Ti-Os-Sn compound TiOs2Sn (Fm-3m) / r2SCAN / volume 16 Å³/atom